Simulation summary

We ran r2SCAN meta-GGA on La2NbPt3Si4 in P-4m2 and found that its atomic volume is 18.8 Å^3/atom. We ran r²SCAN+rVV10 on cesium gadolinium magnesium telluride (CsGdMgTe<sub>3</sub>) in Cmcm and found that its size of the Gd NMR quadrupolar coupling C<sub>Q</sub> is 191 MHz, its Gd NQR frequency ν<sub>NQR</sub> (highest line) is 96.0 MHz, its principal component of the electric field gradient at the magnesium site is -0.91 ×10²¹ V/m², its electric field gradient asymmetry η at the magnesium nucleus is 0.10, its size of the Mg NMR quadrupolar coupling C<sub>Q</sub> is 4.37 MHz and its Mg NQR frequency ν<sub>NQR</sub> (highest line) is 1.31 MHz. When NpNa<sub>2</sub>GeTe<sub>4</sub> in P2/m is calculated with r²SCAN+rVV10, the hole effective mass along b is 0.52 m₀, the hole mass 5° off the bc-plane normal is 0.60 m₀ and the hole effective mass m<sub>h</sub>* at 5° from [001] is 1.5 m₀. When CaPo in Fm-3m is calculated with r²SCAN+rVV10, the second-order elastic constant C<sub>11</sub> is 85.2 GPa, the second-order elastic constant C<sub>12</sub> is 12.7 GPa and the second-order elastic constant C<sub>44</sub> is 18.0 GPa. When Bi<sub>3</sub>GdO<sub>4</sub>Cl<sub>4</sub> in Pmm2 is calculated with r²SCAN+rVV10, the hole effective mass along a is 0.91 m₀, the hole effective mass along b is 1.3 m₀ and the effective hole mass along the crystallographic c axis is 48 m₀. We ran r²SCAN+rVV10 on Ti2Se9 in P-1 and found that its m<sub>e</sub>* is 1.40 m₀. When francium vanadium bromide (Fr<sub>2</sub>VBr<sub>6</sub>) in I4/mmm is calculated with r²SCAN+U+rVV10 shifted to the HSE06 gap, the ordinary refractive index at 589 nm is 2.91 and the n<sub>c</sub>(589 nm) is 2.78. When MgAu<sub>2</sub>Al<sub>2</sub> intermetallic in Pmmn is calculated with r2SCAN meta-GGA, the bulk modulus K is 104 GPa. We ran r2SCAN meta-GGA on CaTiS3 in Pnma and found that its Bader volume averaged over Ca sites is 13.0 Å³, its Bader volume averaged over Ti sites is 8.9 Å³ and its Bader volume averaged over S sites is 25.9 Å³. We ran r2SCAN meta-GGA on CeRh in Cmcm and found that its imaginary part of the dielectric constant due to interband transitions at 3 eV is 23 and its imaginary part of the dielectric constant due to interband transitions at 5 eV is 8.4. When C<sub>4</sub>H<sub>6</sub>O<sub>3</sub> in P2<sub>1</sub>/c is calculated with r²SCAN+rVV10, the theoretical E<sub>g</sub> (direct) is 5.09 eV. When Cu7Zn2 in P-62m is calculated with r2SCAN meta-GGA, the second-order elastic constant C<sub>11</sub> is 238 GPa, the second-order elastic constant C<sub>12</sub> is 124 GPa, the second-order elastic constant C<sub>13</sub> is 88.7 GPa, the second-order elastic constant C<sub>33</sub> is 249 GPa and the second-order elastic constant C<sub>44</sub> is 23.1 GPa. We ran r2SCAN meta-GGA on YPdPt4 in F-43m and found that its reflectivity at 450 nm is 62 %, its reflectivity at 550 nm is 66 %, its reflectivity at 633 nm is 60 % and its reflectivity at 650 nm is 58 %. We ran r2SCAN meta-GGA on sodium silver zirconium fluoride (NaAgZr<sub>2</sub>F<sub>11</sub>) in P-1 and found that its net magnetization is 0.052 T. We ran r²SCAN+rVV10 on Ta2MoSe6 in C2/m and found that its Ta 5d orbital occupancy per atom is 3.8, its Mo 4d orbital occupancy per atom is 5.3, its mean energy of the filled molybdenum 4d states measured from the Fermi level is -2.64 eV, its Se 4p orbital occupancy per atom is 4.3 and its mean energy of the filled selenium 4p states measured from the Fermi level is -3.32 eV. We ran r2SCAN meta-GGA on ScCu<sub>5</sub>Ga<sub>2</sub> intermetallic in P4/mmm and found that its atomic volume is 13.4 Å^3/atom.